Simulation summary

| compound | space group | case | theory | remark | highest-frequency Γ mode without LO–TO splitting [cm-1] |
|---|---|---|---|---|---|
| VRuRhPt | Pmmm | - | PET-OMAD-S (machine-learned potential) | without LO-TO splitting | 226 |
| Pd₅Sn | C2/m | biaxial ε∥ = +1.5%, (010) plane | r2SCAN | without LO-TO splitting | 200 |
| BaZn2GeSi | I4mm | - | HSE06 | without LO-TO splitting | 313 |
| ordered W₀.₂₅Mo₀.₇₅Te₂ | Imm2 | biaxial ε∥ = -1.5%, (010) plane | rVV10 | without LO-TO splitting | 274 |
| CaPd₂PSb | I4mm | - | PBEsol | without LO-TO splitting | 308 |
| BaSeWO6 | P3 | - | PET-OMAD-S+D3(BJ) (machine-learned potential) | without LO-TO splitting | 914 |
| LaScSe₃ | Pnma | - | r2SCAN | without LO-TO splitting | 267 |
| Pd₃Cu₅ | Cmmm | - | SevenNet-0 (machine-learned potential) | without LO-TO splitting | 218 |
| KRhF₆ | R-3 | - | r2SCAN | without LO-TO splitting | 640 |
| NaCaYF₆ | P3 | - | PBEsol | without LO-TO splitting | 424 |
| Sn3Ge3Se2Te4 | Cm | at 3 GPa | r2SCAN+rVV10 | without LO-TO splitting | 176 |
| CuF3 | C2/m | -2.4% biaxial strain in the (001) plane | rVV10 | without LO-TO splitting | 484 |
| α-germanium monosulfide | - | -0.8% [001] uniaxial strain | LDA | doubtful: it relaxed to a cell whose proportions differ from the given one's by over 8%; without LO-TO splitting | 313 |
| MgPb₂Sn₂Te₅ | Imm2 | - | r2SCAN | without LO-TO splitting | 180 |
| CdZnSn₂As₄ | I-4 | P = 6 GPa | r2SCAN | without LO-TO splitting | 261 |
| LiCdIrH₆ | F-43m | - | PBEsol | without LO-TO splitting | 2111 |